the aqueous cleavage of the Si-Br bond of SiH(SiH3)2-Br (a cluster model of silicon after a halogen's etch) by acid hydrolysis with H3O⁺ (3 further explicit waters, etchant at 1 mol/L, associative path) was studied in ωB97M-V/C-PCM//B3LYP-D4 (remark: this method missed its lab check; no saddle was found, so a constrained structure stands in for it; probably too high, as the hydronium must stay beside the bond), where its G(TS1) − G(separated reactants) for Si–O formation at 25 °C equals 68.6 kJ/mol.
HfO2 (polar orthorhombic, No. 29) doped with Y and Ta on 6.25% and 6.25% of the cation sites respectively (zero stress, one Hf28Y2Ta2O64 special quasirandom structure (SQS)) was studied in r2SCAN (remark: not checked against measurements), where its a equals 5.255 Å, its unit-cell parameter b equals 5.042 Å and its lattice parameter c equals 5.071 Å.